Computed values

GGA-PBEsol predicts that TiCrIr6 (P4/mmm) has an electronic density of states near the Fermi level (within about 0.4 eV) of 0.732 states/eV per atom, an electron spin polarization in an energy window around EF of 21.46 % and a largest local magnetic moment (spin contribution) of 0.804 μ_B.
r²SCAN gives Ga3Al2N5 (Imm2) a cell length a of 3.146 Å, a b lattice parameter of 15.73 Å and a lattice constant c of 4.440 Å.
PET-OMAD-S (machine-learned potential) predicts that Cs2BaCd2S4 (C2/m) has a GH of 12.14 GPa, an E_VRH of 30.57 GPa, a Poisson's ratio from the Hill-averaged bulk and shear moduli of 0.259, an aggregate compressional wave velocity VP of 2.881 km/s, a speed of sound (shear waves, polycrystal) of 1.643 km/s and a θD^el of 173.0 K.
r²SCAN+SOC predicts that Ti3NbN (R-3m) has an electronic density of states near the Fermi level (within about 0.4 eV) of 0.615 states/eV per atom.
HSE predicts that A15 Ti3Pt has an electronic density of states near the Fermi level (within about 0.4 eV) of 0.863 states/eV per atom.
MS0 gives the (100) facet of MgZn2Te3 (I-4m2) (6.5 Å thick film) (remark: doubtful: it includes the strain energy of another functional's geometry) a surface energy of 0.35 J/m^2.
mBJ gives In6WO12 (R-3) a calculated largest gap near EF of 4.037 eV and a calculated energy separation between the highest filled and lowest empty states of 4.037 eV.
r²SCAN predicts that the (10-10) facet of Co2Ga2Ge (P-3m1) (13.7 Å thick film) has an electronic density of states near the Fermi level (within about 0.2 eV) of 0.735 states/eV per atom.
GGA-PBEsol predicts that Fe substituting for Pt in CsHPtF6 (C2) (1 in 4) has a ΔE_sub of -3.03 eV.
HSE predicts that a Bi(Si) center in Mg4TiSiO8 (C2/m) (1 out of 4) has a calculated largest gap near EF of 1.630 eV, a calculated energy separation between the highest filled and lowest empty states of 1.137 eV, a net spin magnetic moment per cell of 1 μ_B and a largest local magnetic moment (spin contribution) of 0.218 μ_B.
HSE predicts that the (10-10) facet of TiCoGe (P6_3mc) (6.9 Å thick film) has a workfunction of 4.62 eV.
HSE gives a Pb(Ga) center in In3GaP4 (P-4m2) (1 out of 4) (remark: doubtful: it includes the strain energy of another functional's geometry) a ΔE_sub of 1.96 eV.
HSE predicts that YHOSe (P21/m) has an average volume per atom of 16.8 A^3/atom.
PET-OMat-S (machine-learned potential) gives Ti3Fe2Al (P4/mmm) (remark: without LO-TO splitting) a top zone-centre optical mode of 339 cm^-1.
HLE17 predicts that a neutral H(i) center in BaScIrO6 (P312) (periodic cell with 27 atoms) has an electronic density of states near the Fermi level (within about 0.4 eV) of 0.349 states/eV per atom, an electron spin polarization in an energy window around EF of 77.32 %, a net spin magnetic moment per cell of 7 μ_B and a largest local magnetic moment (spin contribution) of 1.198 μ_B.
SOGGA predicts that a neutral H(i) center in Ca2Pt7CuP3 (I-4m2) (periodic cell with 26 atoms) has an electronic density of states near the Fermi level (within about 0.4 eV) of 0.446 states/eV per atom.
AM05 predicts that a neutral H interstitial in InSeS (P21/c) (24-atom cell, from the pure elements) (remark: doubtful: it includes the strain energy of another functional's geometry) has a defect formation enthalpy ΔHf of 0.41 eV.
r²SCAN predicts that the (110) facet of TaMn4Al3 (P4/mmm) (4.2 Å thick film) has a workfunction of 4.61 eV.
MACE-MPA-0 (machine-learned potential) gives copper aluminate spinel an enthalpy of formation of -2.41 eV atom⁻¹. When CuAl2O4 (Fd-3m) is measured, the formation enthalpy is -1823 kJ/mol, or -2.6984 eV/atom (298 K).
HSE gives a Si(P) center in PNO (P3_2) (1 out of 18) a calculated largest gap near EF of 5.488 eV, a calculated energy separation between the highest filled and lowest empty states of 1.532 eV, a net spin magnetic moment per cell of 1 μ_B and a largest local magnetic moment (spin contribution) of 0.435 μ_B.
HISS gives the (110) facet of Ta5Fe (P4/mmm) (4.5 Å thick film) a calculated bandgap energy of 0.00 eV.
HSE gives silver metaborate (AgBO2) (C2/c) a calculated bandgap energy of 3.27 eV.
MACE-MPA-0+D3(BJ) (machine-learned potential) predicts that RbCdInBr6 (P312) has an enthalpy of formation of -1.34 eV atom⁻¹.
r²SCAN+D3(BJ) gives Bi substituting for Te in Pt3TeSSe4 (P3m1) (1 in 4) an electronic density of states near the Fermi level (within about 0.4 eV) of 0.215 states/eV per atom.
HSEsol predicts that a S(Te) center in Hg2Zn2Se3Te (R3m) (1 out of 4) has a calculated largest gap near EF of 0.237 eV and a calculated energy separation between the highest filled and lowest empty states of 0.237 eV.
PBEsol+SOC gives a Zn(Co) center (site 1 of 6) in Co6Ni7Cu (P3m1) (x_Zn = 16.7%) an electronic density of states near the Fermi level (within about 0.4 eV) of 1.135 states/eV per atom, a net spin magnetic moment per cell of 11.66 μ_B, a largest local magnetic moment (spin contribution) of 1.707 μ_B and a largest orbital moment magnitude on any atom of 0.074 μ_B.
BEEF-vdW predicts that a neutral C(S) center in Nb4SnC2S (P-6m2) (relative to the pure elements, supercell of 32 atoms) (remark: doubtful: it includes the strain energy of another functional's geometry) has a defect formation enthalpy ΔHf of 1.71 eV.
PET-MAD-S 1.6 (machine-learned potential) gives the (010) facet of TlCNS (Pbcm) (13.3 Å thick film) a surface energy of 0.18 J/m^2.
HSE gives a neutral Va(Fe) center in FeIn2O4 (I4_1/amd) (periodic cell with 28 atoms) a net spin magnetic moment per cell of 14 μ_B and a largest local magnetic moment (spin contribution) of 4.021 μ_B.
GGA-PBEsol predicts that the (110) surface of Co4Pt5Zn (P4/mmm) (5.7 Å film) has an electronic density of states near the Fermi level (within about 0.2 eV) of 1.442 states/eV per atom and a largest local magnetic moment (spin contribution) of 2.046 μ_B.
HSE predicts that Ca6HfS8 (Fm-3m) has an enthalpy of formation of -2.20 eV atom⁻¹.
mBEEF predicts that a (311)-oriented slab of purple plague (AuAl2) (thickness ~13 Å, Sn replacing the outermost Al atoms) has a workfunction of 4.82 eV.